compound	space group	system	method	remark	result
hcp Co	-	substitutional Ti, 6.25% Ti	PBEsol+DMFT	-	largest lasting moment of a d shell in the paramagnet 0.649 μB; largest instantaneous moment of a d shell 1.613 μB
Co3Fe2 (0001)	R-3m, #166	10.1 Å film	PBEsol+DMFT	not the ground state	largest lasting moment of a d shell in the paramagnet 1.878 μB; largest instantaneous moment of a d shell 2.450 μB; mass enhancement of the quasiparticles 2.931
Pd2NiAu	R-3m	(11-20) surface, 4.1 Å film	PBEsol+DMFT	-	largest lasting moment of a d shell in the paramagnet 0.918 μB; largest instantaneous moment of a d shell 1.053 μB
MnNi2Zn	Fm-3m, #225	neutral vacancy on the Zn sublattice, 32-atom cell	PBEsol+DMFT	-	largest lasting moment of a d shell in the paramagnet 3.567 μB; largest instantaneous moment of a d shell 3.703 μB
Al4Cu2Fe	R-3m, #166	-	PBEsol+DMFT	-	largest lasting moment of a d shell in the paramagnet 0.398 μB; largest instantaneous moment of a d shell 1.660 μB; mass enhancement of the quasiparticles 1.361
Fe13Ge3	Pm-3m, #221	Cr replacing Fe (site 4 of 4), 7.69% Cr	PBEsol+DMFT	-	largest lasting moment of a d shell in the paramagnet 2.309 μB; largest instantaneous moment of a d shell 2.576 μB
Mo3Sb2V3 (10-10)	R32, #155	4.1 Å film	PBEsol+DMFT	-	largest lasting moment of a d shell in the paramagnet 0.315 μB; largest instantaneous moment of a d shell 1.920 μB; mass enhancement of the quasiparticles 1.236
GeMn2O4	-	thin (010)-oriented layer, about 14 Å thick, with Zn for the outermost Mn	PBEsol+DMFT	-	largest lasting moment of a d shell in the paramagnet 4.832 μB; largest instantaneous moment of a d shell 4.849 μB
Y2Co2Zn	P4/mbm	-	PBEsol+DMFT	-	largest lasting moment of a d shell in the paramagnet 0.277 μB; largest instantaneous moment of a d shell 1.430 μB
KV5S8	C2/m	neutral V vacancy (site 1 of 3), 28-atom cell	PBEsol+DMFT	-	largest lasting moment of a d shell in the paramagnet 0.642 μB; largest instantaneous moment of a d shell 1.925 μB
RuSiY	P4/nmm, #129	-	PBEsol+DMFT	-	largest lasting moment of a d shell in the paramagnet 0.054 μB; largest instantaneous moment of a d shell 1.428 μB; mass enhancement of the quasiparticles 1.043
CaGe2PdPt	P4/nmm, #129	-	PBEsol+DMFT	-	largest lasting moment of a d shell in the paramagnet 0.025 μB; largest instantaneous moment of a d shell 0.712 μB; mass enhancement of the quasiparticles 1.006